First-principles data

Within DFT (r2SCAN), La3SnO6 in R-3 is found to have a density of 5.99 g/cm³, an energy above competing phases of 104 meV/atom and a cohesive energy of 6.34 eV/atom.
Sr2CaAs4 in Fdd2 was studied in r²SCAN+rVV10, where its density equals 4.52 g/cm³, its energy above competing phases equals 13 meV/atom and its cohesive energy equals 3.76 eV/atom.